{"formula": "monoclinic HfO2", "sg": "P21/c", "case": "Sn on Hf's site next to interstitial H, net spin 1 μB at charge 0 and 0 μB at charge -1, in a metastable form at charge -1", "xc": "DD-r2SCAN", "remark": "one charge is never the lowest (negative U); the host also self-traps holes; such values missed their lab check", "vertical photoluminescence energy for hole capture at charge -1 [eV]": 3.34, "vertical absorption energy for exciting a valence band electron to the defect at charge 0 [eV]": 5.80}